{"compound": "alpha-quartz SiO2", "space_group": "P3221", "system": "interstitial F next to interstitial F, charge -1, spin 1/2, about C1 symmetry", "method": "r²SCAN on HSE06 geometries", "remark": "this charge is never the stable one; HSE06, which gave the structure, may spread the hole too far", "net spin on all the F atoms [electrons]": 0.02, "net spin on all the O atoms [electrons]": 0.99, "net spin on all the Si atoms [electrons]": -0.01}